Relaxed structures from a DFT study of Si on Ga's site next to a vacancy of Ga in GaN (P63mc)

They can include metastable forms and reference structures, such as a clean host or a free molecule. Learned potentials proposed many of the starting structures, and made any amorphous part.

A periodic cell (Ga76N78Si, charge -2), relaxed in HSE06:
155
Lattice="11.1438 -2.7574 5.1846 -1.592 -8.2721 10.3692 6.3679 -5.5148 -10.3692" pbc="T T T"
N 7.953 -6.431 -8.419
Ga 6.37 -7.362 -7.771
N 4.785 -4.594 -5.855
N 6.377 -7.358 -5.828
N 12.765 -7.354 -5.82
N 9.561 -7.345 -5.834
Ga 6.365 -9.192 -5.156
Ga 9.55 -9.185 -5.184
Ga 4.785 -6.434 -5.19
Ga 7.964 -6.427 -5.192
Ga 11.155 -6.433 -5.186
N 9.555 -9.179 -3.251
N 4.769 -6.428 -3.256
N 7.972 -6.431 -3.258
N 6.356 -9.195 -3.221
N 12.735 -9.193 -3.229
N 15.919 -9.202 -3.226
N 11.153 -6.432 -3.232
N 3.188 -3.672 -3.235
N 6.368 -3.686 -3.225
Ga 11.124 -10.102 -2.574
Ga 14.32 -10.117 -2.585
Ga 9.545 -7.354 -2.591
Ga 12.736 -7.355 -2.591
Ga 15.922 -7.355 -2.622
Ga 4.778 -4.61 -2.575
Ga 7.958 -4.614 -2.572
Ga 4.795 -10.125 -2.526
Ga 7.953 -10.096 -2.535
Ga 6.371 -7.355 -2.539
N 4.582 -10.382 -0.656
N 8.114 -10.188 -0.698
N 6.367 -7.163 -0.701
N 6.211 -12.799 -0.594
N 11.182 -10.101 -0.629
N 14.341 -10.114 -0.639
N 3.199 -7.383 -0.638
N 9.566 -7.344 -0.642
N 12.747 -7.349 -0.637
N 4.742 -4.558 -0.63
N 7.989 -4.566 -0.626
N 11.15 -4.588 -0.63
N 3.154 -1.807 -0.635
Ga 14.326 -11.953 0.009
Si 4.742 -11.936 -0.025
Ga 7.927 -11.873 -0.002
Ga 11.117 -11.94 -0.013
Ga 3.23 -9.232 -0.004
Ga 9.513 -9.201 -0.011
Ga 12.748 -9.194 0.006
Ga 4.814 -6.456 -0.009
Ga 7.928 -6.465 -0.011
Ga 11.138 -6.438 -0.002
Ga 14.337 -6.432 -0.006
Ga 3.17 -3.66 0.002
Ga 6.369 -3.695 -0.012
Ga 1.563 -0.898 0.003
N 4.76 -11.965 1.779
N 11.144 -11.952 1.95
N 9.559 -14.712 1.957
N 7.957 -11.957 1.952
N 14.339 -11.956 1.959
N 3.174 -9.194 1.952
N 9.566 -9.19 1.958
N 12.747 -9.194 1.961
N 1.595 -6.436 1.952
N 4.768 -6.423 1.957
N 7.969 -6.424 1.959
N 11.149 -6.434 1.957
N 3.175 -3.668 1.957
N 6.369 -3.676 1.953
N 9.558 -3.661 1.972
N 6.37 -9.19 2.158
Ga 4.809 -10.084 2.529
Ga 6.365 -12.853 2.556
Ga 9.546 -12.863 2.583
Ga 12.743 -12.858 2.6
Ga 7.933 -10.086 2.558
Ga 11.142 -10.108 2.586
Ga 14.346 -10.117 2.594
Ga 3.198 -7.356 2.586
Ga 6.368 -7.385 2.555
Ga 9.542 -7.36 2.584
Ga 12.741 -7.357 2.589
Ga 1.592 -4.6 2.595
Ga 4.775 -4.601 2.585
Ga 7.96 -4.602 2.585
Ga 11.143 -4.6 2.591
Ga 3.186 -1.833 2.589
Ga 6.376 -1.843 2.591
N 6.351 -12.86 4.512
N 9.545 -12.874 4.542
N 1.586 -10.106 4.548
N 4.745 -10.139 4.537
N 11.152 -10.11 4.547
N 3.183 -7.352 4.548
N 9.55 -7.353 4.549
N 12.737 -7.362 4.546
N 1.589 -4.595 4.546
N 4.775 -4.585 4.543
N 7.969 -4.583 4.548
N 11.144 -4.61 4.548
N 14.433 -15.62 4.606
N 12.71 -12.863 4.551
N 7.986 -10.126 4.564
N 6.363 -7.318 4.566
Ga 6.364 -9.193 5.101
Ga 12.759 -14.687 5.182
Ga 4.772 -11.947 5.192
Ga 7.953 -11.948 5.176
Ga 11.134 -11.948 5.181
Ga 3.189 -9.194 5.182
Ga 9.553 -9.198 5.181
Ga 12.759 -9.213 5.178
Ga 11.144 -6.452 5.181
Ga 1.592 -6.434 5.192
Ga 4.775 -6.427 5.191
Ga 7.953 -6.434 5.183
Ga 6.368 -3.679 5.188
Ga 9.562 -3.698 5.195
N 12.738 -14.705 7.134
N 7.954 -11.957 7.136
N 11.138 -11.95 7.14
N 3.181 -9.189 7.141
N 6.36 -9.192 7.107
N 9.554 -9.189 7.142
N 1.571 -6.444 7.135
N 7.958 -6.434 7.142
N 11.144 -6.438 7.135
N 4.76 -6.428 7.151
Ga 9.546 -12.866 7.781
Ga 12.738 -12.86 7.775
Ga 1.594 -10.106 7.777
Ga 4.78 -10.111 7.768
Ga 7.947 -10.11 7.755
Ga 11.146 -10.11 7.771
Ga 6.356 -7.36 7.766
Ga 9.549 -7.352 7.777
Ga -0.021 -7.331 7.774
Ga 3.162 -7.343 7.795
N 4.778 -10.114 9.731
N 7.962 -10.098 9.718
N 11.146 -10.109 9.723
N 3.156 -7.383 9.744
N 6.36 -7.355 9.731
N 9.553 -7.346 9.724
Ga 7.964 -11.933 10.373
Ga 11.144 -11.941 10.375
Ga 3.184 -9.197 10.369
Ga 6.368 -9.192 10.37
Ga 9.553 -9.183 10.352
N 11.14 -11.938 12.339
N 6.382 -9.195 12.339
N 9.552 -9.194 12.29
Ga 7.988 -10.094 12.97

A periodic cell (Ga76N78Si, charge +1, net moment 1 μB), relaxed in HSE06:
155
Lattice="11.1438 -2.7574 5.1846 -1.592 -8.2721 10.3692 6.3679 -5.5148 -10.3692" pbc="T T T"
N 7.962 -6.45 -8.412
Ga 6.366 -7.363 -7.764
N 6.365 -7.354 -5.819
N 9.55 -7.356 -5.82
N 12.728 -7.348 -5.827
N 4.771 -4.606 -5.814
Ga 6.364 -9.197 -5.196
Ga 4.772 -6.446 -5.172
Ga 7.956 -6.445 -5.174
Ga 11.136 -6.428 -5.189
N 6.37 -9.193 -3.255
N 9.543 -9.193 -3.219
N 12.733 -9.192 -3.23
N 15.916 -9.207 -3.225
N 4.786 -6.446 -3.213
N 7.951 -6.44 -3.217
N 11.141 -6.432 -3.237
N 3.189 -3.68 -3.231
N 6.368 -3.672 -3.248
Ga 7.939 -10.094 -2.603
Ga 11.139 -10.113 -2.598
Ga 14.316 -10.125 -2.587
Ga 6.37 -7.379 -2.589
Ga 12.725 -7.354 -2.593
Ga 15.869 -7.387 -2.581
Ga 9.554 -7.348 -2.596
Ga 4.784 -4.6 -2.6
Ga 7.957 -4.593 -2.604
Ga 4.802 -10.097 -2.524
N 6.575 -12.996 -0.722
N 11.146 -4.595 -0.651
N 11.113 -10.104 -0.641
N 14.32 -10.116 -0.633
N 7.829 -10.015 -0.592
N 4.921 -9.901 -0.616
N 6.405 -7.469 -0.584
N 12.737 -7.354 -0.641
N 3.176 -7.341 -0.637
N 9.56 -7.343 -0.643
N 4.798 -4.622 -0.644
N 7.952 -4.606 -0.648
N 3.196 -1.855 -0.645
Ga 14.332 -11.955 0.013
Ga 7.96 -11.892 0.021
Ga 11.147 -11.941 0
Ga 3.247 -9.195 -0.008
Si 6.343 -9.176 -0.023
Ga 9.54 -9.162 0.002
Ga 12.726 -9.192 -0.002
Ga 4.775 -6.459 -0.005
Ga 7.978 -6.435 0.003
Ga 11.153 -6.428 -0.004
Ga 14.325 -6.434 0.002
Ga 3.199 -3.699 -0.007
Ga 6.369 -3.673 -0.003
Ga 9.551 -3.683 -0.017
Ga 1.59 -0.984 0.019
N 6.377 -9.177 1.783
N 9.549 -14.7 1.95
N 3.184 -9.182 1.946
N 9.551 -9.187 1.947
N 12.737 -9.194 1.949
N 4.779 -6.435 1.946
N 7.97 -6.429 1.95
N 3.19 -3.683 1.947
N 9.557 -3.682 1.936
N 14.345 -11.958 1.967
N 7.964 -11.939 1.953
N 11.152 -11.946 1.953
N 1.588 -6.432 1.952
N 11.149 -6.435 1.95
N 6.371 -3.673 1.951
N 4.78 -11.96 2.205
Ga 4.779 -10.061 2.544
Ga 6.42 -12.905 2.603
Ga 9.569 -12.865 2.591
Ga 12.749 -12.866 2.589
Ga 7.962 -10.1 2.569
Ga 11.148 -10.108 2.589
Ga 14.326 -10.118 2.598
Ga 12.741 -7.356 2.59
Ga 3.178 -7.344 2.586
Ga 6.375 -7.337 2.56
Ga 9.561 -7.347 2.592
Ga 1.594 -4.596 2.587
Ga 4.781 -4.595 2.589
Ga 7.964 -4.588 2.586
Ga 11.147 -4.597 2.581
Ga 3.195 -1.852 2.594
Ga 6.37 -1.833 2.585
N 14.112 -15.758 4.462
N 9.566 -12.86 4.543
N 12.774 -12.857 4.546
N 1.598 -10.112 4.542
N 4.788 -10.099 4.511
N 7.949 -10.104 4.516
N 11.143 -10.107 4.54
N 6.366 -7.367 4.512
N 9.553 -7.357 4.541
N 12.74 -7.353 4.543
N 3.183 -7.349 4.54
N 1.594 -4.592 4.539
N 4.777 -4.595 4.545
N 7.952 -4.608 4.542
N 11.144 -4.608 4.541
N 6.382 -12.877 4.553
Ga 12.703 -14.668 5.202
Ga 4.78 -11.945 5.165
Ga 7.97 -11.942 5.178
Ga 11.166 -11.94 5.181
Ga 3.187 -9.187 5.172
Ga 6.369 -9.191 5.183
Ga 9.55 -9.195 5.174
Ga 12.736 -9.191 5.182
Ga 11.147 -6.451 5.184
Ga 1.595 -6.426 5.175
Ga 4.778 -6.436 5.172
Ga 7.954 -6.449 5.174
Ga 3.183 -3.68 5.187
Ga 6.367 -3.675 5.183
Ga 9.557 -3.737 5.207
N 12.73 -14.703 7.141
N 7.96 -11.946 7.131
N 11.151 -11.947 7.135
N 3.183 -9.185 7.129
N 6.366 -9.191 7.132
N 9.548 -9.196 7.129
N 1.593 -6.416 7.138
N 4.777 -6.434 7.128
N 7.955 -6.44 7.127
N 11.142 -6.436 7.136
Ga -0.006 -7.351 7.723
Ga 9.555 -12.865 7.766
Ga 12.742 -12.861 7.777
Ga 1.595 -10.112 7.767
Ga 4.772 -10.108 7.769
Ga 7.959 -10.109 7.775
Ga 11.141 -10.108 7.775
Ga 6.365 -7.353 7.774
Ga 9.547 -7.358 7.769
Ga 3.183 -7.345 7.767
N 4.766 -10.104 9.723
N 7.957 -10.11 9.731
N 11.142 -10.105 9.735
N 9.548 -7.354 9.722
N 3.169 -7.32 9.729
N 6.365 -7.346 9.727
Ga 11.145 -11.951 10.354
Ga 3.177 -9.178 10.364
Ga 6.36 -9.186 10.356
Ga 9.549 -9.183 10.369
N 11.145 -11.954 12.307
N 6.363 -9.185 12.307
N 9.552 -9.174 12.344
Ga 7.963 -10.106 12.906

A periodic cell (Ga76N78Si, charge -1, net moment 1 μB), relaxed in HSE06:
155
Lattice="11.1438 -2.7574 5.1846 -1.592 -8.2721 10.3692 6.3679 -5.5148 -10.3692" pbc="T T T"
N 7.963 -6.451 -8.406
Ga 6.356 -7.348 -7.777
N 6.361 -7.354 -5.821
N 9.546 -7.36 -5.815
N 12.713 -7.345 -5.818
N 4.758 -4.614 -5.809
Ga 6.362 -9.192 -5.201
Ga 4.768 -6.436 -5.18
Ga 7.955 -6.44 -5.176
Ga 11.144 -6.434 -5.186
N 6.373 -9.191 -3.262
N 6.366 -3.673 -3.259
N 9.542 -9.195 -3.216
N 12.73 -9.195 -3.23
N 15.913 -9.207 -3.229
N 4.783 -6.45 -3.21
N 7.951 -6.444 -3.211
N 11.14 -6.435 -3.23
N 3.184 -3.679 -3.227
Ga 7.934 -10.095 -2.601
Ga 11.143 -10.112 -2.598
Ga 14.331 -10.111 -2.598
Ga 6.368 -7.381 -2.586
Ga 12.748 -7.351 -2.602
Ga 9.555 -7.348 -2.593
Ga 15.96 -7.341 -2.634
Ga 4.786 -4.598 -2.609
Ga 7.953 -4.59 -2.613
Ga 4.798 -10.105 -2.529
N 6.579 -12.999 -0.728
N 4.929 -9.834 -0.652
N 7.953 -4.599 -0.652
N 11.145 -4.595 -0.65
N 11.11 -10.105 -0.638
N 14.315 -10.119 -0.635
N 7.829 -10.011 -0.593
N 6.417 -7.45 -0.58
N 12.733 -7.356 -0.64
N 3.172 -7.341 -0.632
N 9.561 -7.342 -0.638
N 4.796 -4.62 -0.645
N 3.188 -1.854 -0.639
Ga 14.328 -11.954 0.01
Ga 7.939 -11.894 0.037
Ga 11.142 -11.944 0.006
Ga 3.251 -9.217 -0.004
Si 6.343 -9.162 -0.021
Ga 9.535 -9.163 0.007
Ga 12.727 -9.192 -0.003
Ga 4.773 -6.461 -0.005
Ga 7.982 -6.423 0.009
Ga 11.156 -6.428 -0.002
Ga 14.334 -6.442 -0.006
Ga 3.195 -3.695 -0.005
Ga 6.369 -3.671 0
Ga 1.568 -0.968 0.028
N 6.379 -9.172 1.78
N 3.191 -9.189 1.949
N 4.778 -6.434 1.947
N 9.558 -3.685 1.928
N 9.549 -14.703 1.953
N 14.339 -11.958 1.96
N 7.966 -11.942 1.962
N 11.15 -11.948 1.956
N 9.55 -9.188 1.952
N 12.736 -9.195 1.952
N 1.591 -6.435 1.956
N 7.968 -6.427 1.954
N 11.148 -6.437 1.952
N 3.191 -3.682 1.95
N 6.372 -3.673 1.952
N 4.796 -11.966 2.106
Ga 4.776 -10.165 2.52
Ga 6.339 -12.863 2.586
Ga 9.556 -12.867 2.596
Ga 12.75 -12.877 2.597
Ga 7.95 -10.105 2.567
Ga 11.146 -10.113 2.593
Ga 14.327 -10.125 2.604
Ga 3.184 -7.363 2.585
Ga 12.739 -7.356 2.593
Ga 6.371 -7.349 2.562
Ga 9.557 -7.346 2.595
Ga 1.594 -4.596 2.586
Ga 4.784 -4.594 2.593
Ga 7.972 -4.58 2.606
Ga 11.138 -4.591 2.589
Ga 3.186 -1.841 2.598
Ga 6.379 -1.829 2.604
N 14.219 -15.707 4.491
N 9.567 -12.862 4.548
N 12.776 -12.866 4.546
N 1.596 -10.113 4.541
N 4.784 -10.085 4.526
N 7.947 -10.105 4.519
N 11.143 -10.115 4.544
N 6.364 -7.372 4.515
N 9.551 -7.364 4.544
N 12.735 -7.354 4.548
N 3.179 -7.348 4.542
N 1.593 -4.593 4.539
N 4.775 -4.598 4.548
N 7.947 -4.629 4.549
N 11.137 -4.611 4.542
N 6.397 -12.888 4.571
Ga 4.777 -11.949 5.115
Ga 12.797 -14.73 5.173
Ga 7.966 -11.951 5.177
Ga 11.178 -11.961 5.18
Ga 3.192 -9.193 5.17
Ga 6.357 -9.197 5.182
Ga 9.547 -9.201 5.173
Ga 12.734 -9.194 5.185
Ga 1.59 -6.428 5.176
Ga 4.778 -6.439 5.171
Ga 7.952 -6.444 5.175
Ga 11.138 -6.437 5.184
Ga 3.184 -3.68 5.186
Ga 6.381 -3.668 5.175
Ga 9.55 -3.636 5.176
N 12.734 -14.71 7.139
N 7.964 -11.945 7.135
N 11.152 -11.95 7.137
N 3.176 -9.183 7.135
N 6.367 -9.191 7.136
N 9.549 -9.197 7.128
N 1.587 -6.417 7.139
N 4.772 -6.437 7.131
N 7.952 -6.443 7.132
N 11.142 -6.439 7.139
Ga -0.028 -7.346 7.731
Ga 9.558 -12.867 7.766
Ga 12.752 -12.881 7.764
Ga 1.586 -10.109 7.773
Ga 4.769 -10.114 7.761
Ga 7.958 -10.11 7.775
Ga 11.143 -10.113 7.774
Ga 6.365 -7.354 7.776
Ga 9.546 -7.357 7.768
Ga 3.174 -7.346 7.774
N 4.763 -10.104 9.72
N 7.955 -10.108 9.725
N 11.138 -10.106 9.732
N 9.546 -7.355 9.719
N 3.163 -7.317 9.734
N 6.36 -7.348 9.727
Ga 11.148 -11.953 10.354
Ga 7.96 -11.948 10.362
Ga 3.172 -9.179 10.369
Ga 6.36 -9.19 10.367
Ga 9.541 -9.185 10.38
N 11.141 -11.953 12.306
N 6.361 -9.185 12.301
N 9.544 -9.174 12.331
Ga 7.953 -10.113 13.012

A periodic cell (Ga76N78Si, charge -2), relaxed in HSE06:
155
Lattice="11.1438 -2.7574 5.1846 -1.592 -8.2721 10.3692 6.3679 -5.5148 -10.3692" pbc="T T T"
N 7.963 -6.451 -8.413
Ga 6.364 -7.342 -7.787
N 6.358 -7.354 -5.824
N 9.539 -7.362 -5.819
N 12.696 -7.345 -5.819
N 4.747 -4.618 -5.801
Ga 6.364 -9.192 -5.2
Ga 4.767 -6.438 -5.178
Ga 7.951 -6.438 -5.183
Ga 11.132 -6.434 -5.191
N 6.373 -9.192 -3.262
N 6.365 -3.672 -3.266
N 9.542 -9.194 -3.216
N 12.73 -9.195 -3.229
N 15.911 -9.205 -3.228
N 4.783 -6.452 -3.207
N 7.948 -6.444 -3.213
N 11.135 -6.434 -3.231
N 3.183 -3.679 -3.224
Ga 7.933 -10.104 -2.595
Ga 11.141 -10.114 -2.597
Ga 14.332 -10.111 -2.599
Ga 6.368 -7.386 -2.583
Ga 12.741 -7.35 -2.6
Ga 9.551 -7.35 -2.592
Ga 15.947 -7.341 -2.628
Ga 4.785 -4.597 -2.609
Ga 7.949 -4.589 -2.617
Ga 4.803 -10.123 -2.524
N 6.52 -12.967 -0.7
N 4.92 -9.811 -0.655
N 7.956 -4.6 -0.654
N 11.145 -4.596 -0.653
N 11.114 -10.103 -0.637
N 14.315 -10.121 -0.634
N 7.829 -10.012 -0.593
N 6.42 -7.45 -0.578
N 12.73 -7.355 -0.639
N 3.167 -7.338 -0.631
N 9.561 -7.346 -0.637
N 4.801 -4.631 -0.644
N 3.201 -1.882 -0.633
Ga 7.883 -11.961 -0.001
Ga 14.335 -11.958 0.013
Ga 11.149 -11.948 0.007
Ga 3.246 -9.215 -0.003
Si 6.346 -9.17 -0.024
Ga 9.526 -9.177 0.004
Ga 12.726 -9.192 -0.002
Ga 4.775 -6.467 -0.006
Ga 7.983 -6.425 0.009
Ga 11.153 -6.427 0
Ga 14.33 -6.438 0.001
Ga 3.199 -3.696 -0.006
Ga 6.369 -3.672 -0.002
Ga 1.584 -0.885 -0.012
N 6.377 -9.172 1.78
N 9.55 -14.705 1.949
N 4.778 -6.437 1.948
N 9.558 -3.685 1.928
N 14.343 -11.961 1.962
N 7.966 -11.945 1.953
N 11.154 -11.947 1.96
N 3.184 -9.184 1.95
N 9.549 -9.189 1.952
N 12.737 -9.196 1.953
N 1.588 -6.434 1.955
N 7.968 -6.426 1.955
N 11.147 -6.439 1.952
N 3.192 -3.688 1.953
N 6.373 -3.674 1.953
N 4.777 -11.956 2.162
Ga 4.771 -10.155 2.527
Ga 6.335 -12.862 2.557
Ga 9.55 -12.866 2.584
Ga 12.751 -12.879 2.596
Ga 7.949 -10.118 2.554
Ga 11.145 -10.114 2.591
Ga 14.328 -10.128 2.606
Ga 3.181 -7.36 2.588
Ga 6.373 -7.352 2.561
Ga 12.739 -7.354 2.596
Ga 9.557 -7.348 2.595
Ga 1.593 -4.595 2.586
Ga 4.784 -4.594 2.594
Ga 7.976 -4.577 2.609
Ga 11.144 -4.586 2.594
Ga 3.179 -1.838 2.585
Ga 6.378 -1.828 2.602
N 14.173 -15.713 4.486
N 9.564 -12.862 4.544
N 12.77 -12.863 4.547
N 1.595 -10.111 4.541
N 4.78 -10.074 4.535
N 7.945 -10.104 4.514
N 11.14 -10.114 4.544
N 6.364 -7.371 4.516
N 9.553 -7.362 4.545
N 12.734 -7.357 4.549
N 3.177 -7.346 4.542
N 1.592 -4.594 4.537
N 4.776 -4.599 4.549
N 11.142 -4.608 4.542
N 6.396 -12.889 4.566
N 7.947 -4.631 4.552
Ga 4.775 -11.949 5.096
Ga 12.777 -14.729 5.174
Ga 7.961 -11.952 5.169
Ga 11.171 -11.96 5.177
Ga 3.187 -9.188 5.179
Ga 6.358 -9.195 5.183
Ga 9.545 -9.199 5.17
Ga 12.73 -9.191 5.185
Ga 1.586 -6.429 5.189
Ga 4.776 -6.44 5.175
Ga 7.954 -6.443 5.175
Ga 11.144 -6.423 5.182
Ga 3.182 -3.681 5.186
Ga 6.383 -3.668 5.174
Ga 9.563 -3.63 5.172
N 12.723 -14.708 7.141
N 7.962 -11.944 7.131
N 11.148 -11.949 7.134
N 3.174 -9.182 7.139
N 6.368 -9.191 7.138
N 9.548 -9.197 7.125
N 1.592 -6.413 7.132
N 4.775 -6.438 7.131
N 7.953 -6.444 7.132
N 11.142 -6.439 7.138
Ga 9.554 -12.866 7.766
Ga 12.747 -12.879 7.767
Ga 1.578 -10.102 7.79
Ga 4.765 -10.114 7.761
Ga 7.959 -10.11 7.777
Ga 11.141 -10.113 7.775
Ga -0.012 -7.356 7.832
Ga 6.365 -7.353 7.779
Ga 9.549 -7.357 7.769
Ga 3.166 -7.343 7.791
N 4.77 -10.108 9.719
N 7.96 -10.109 9.724
N 11.14 -10.107 9.726
N 9.551 -7.358 9.719
N 3.201 -7.316 9.74
N 6.374 -7.348 9.728
Ga 7.962 -11.948 10.364
Ga 11.146 -11.949 10.366
Ga 3.164 -9.175 10.357
Ga 6.362 -9.191 10.367
Ga 9.55 -9.189 10.394
N 11.139 -11.959 12.3
N 6.361 -9.185 12.3
N 9.553 -9.181 12.33
Ga 7.965 -10.107 13.016
